Q: What does r²SCAN give for Al2Pb in Fm-3m?
A: The crystallographic density D_x is 5.404 g/cm3, the avg. NN distance r_NN is 2.965 Å, the lattice constant a is 6.847 Å and the average distance from the Al site to its 4 nearest neighbors is 2.965 Å.

Task: estimate the r²SCAN result for CuCdGaO₃ (copper cadmium gallium oxide) in P3m1.
Answer: crystallographic density D_x 7.294 g/cm3, avg. NN distance r_NN 2.100 Å, lattice constant a 3.064 Å, c lattice constant 8.224 Å and average distance from the Ga site to its 6 nearest neighbors 2.047 Å